TiNbSi2 [Pmm2] | GGA-PBE | ΔE_f -0.45 eV per atom
ZrV4N5 [I4/mmm] | PET-OMat-S (machine-learned potential) | ΔE_f -1.13 eV per atom
Cd4N6ICl [C2] | GGA-PBE | ΔE_f 0.49 eV per atom
VNb2N3 [C2/m] | GGA-PBEsol | ΔE_f -1.19 eV per atom
BaGeO3 [R32] | MACE-MPA-0+D3(BJ) (machine-learned potential) | ΔE_f -2.06 eV per atom
Sc4InYN6 [Cm] | PET-OMAD-S (machine-learned potential) | ΔE_f -1.65 eV per atom
ThCu2H2 [P6/mmm] | MS2 | ΔE_f -0.26 eV per atom
Sc2In [P63/mmc] | GGA-PBEsol | ΔE_f -0.42 eV per atom
AgCdCrF6 [P-31c] | PBE+U | ΔE_f -2.44 eV per atom
TaSnS4 [P2/m] | r2SCAN+D3(BJ) | ΔE_f -0.86 eV per atom
Fe2Ni [P-3m1] | GGA-PBEsol | ΔE_f 0.06 eV per atom
Ge2Sn2S3Se [Cm] | SevenNet-l3i5 (machine-learned potential) | ΔE_f -0.32 eV per atom
Sb5AsSe3Te3 [P3m1] | PET-OMat-S (machine-learned potential) (remark: doubtful: it includes the strain energy of another functional's geometry) | ΔE_f -0.09 eV per atom
TaSbO5 [P1], P1 site ordering, fraction of unlike pairs = 33% | SevenNet-l3i5 (machine-learned potential) | ΔE_f -2.03 eV per atom
BaSrHf2O6 [Cmmm] | r²SCAN | ΔE_f -3.63 eV per atom
Sr2TiPbO6 [P4/mmm] | GGA-PBE | ΔE_f -2.31 eV per atom
ZrSn2PtSe8 [C2/m] | rSCAN (remark: doubtful: it includes the strain energy of another functional's geometry) | ΔE_f -0.66 eV per atom
HfTiC2 [R-3m] | GGA-PBE | ΔE_f -0.89 eV per atom
PbAlAsSe [P4/mmm] | PET-OMat-S (machine-learned potential) | ΔE_f -0.16 eV per atom
NdMn4Bi12 [Im-3] | GGA-PBE | ΔE_f 0.07 eV per atom
RhCo [R-3m] | r²SCAN (remark: doubtful: it includes the strain energy of another functional's geometry) | ΔE_f 0.03 eV per atom
Sc4GaN5 [C2/m] | PET-MAD-S 1.6+D3(BJ) (machine-learned potential) | ΔE_f -1.88 eV per atom
ErNi4In [F-43m] | GGA-PBEsol (remark: doubtful) | ΔE_f -0.39 eV per atom
cubic barium stannate [Pm-3m] | GGA-PBEsol | ΔE_f -2.16 eV per atom
BaHfTi2O7 [Imma] | SevenNet-0 (machine-learned potential) | ΔE_f -3.07 eV per atom
Sr2TiNbO6 [Fm-3m] | MACE-MPA-0 (machine-learned potential) | ΔE_f -3.12 eV per atom
cadmium selenide (CdSe) [Fm-3m], rock-salt (B1) input geometry | revPBE+D3(BJ) | ΔE_f -0.51 eV per atom; vs measured: CdSe (α, P63mc): formation enthalpy = -136.4 kJ/mol (298.15 K, emf)
Y2HfSiO7 [Cm] | r2SCAN+rVV10 | ΔE_f -3.64 eV per atom
Na4HgP2 [R-3m] | PET-OMat-S (machine-learned potential) | ΔE_f -0.37 eV per atom
PdRuSi2 [P21/m] | GGA-PBE | ΔE_f -0.60 eV per atom
MgGd2Si2 [P4/mbm] | PBE+U | ΔE_f -0.68 eV per atom
MnFeCo2Ni4 [Pmm2] | MACE-MPA-0 (machine-learned potential) | ΔE_f -0.05 eV per atom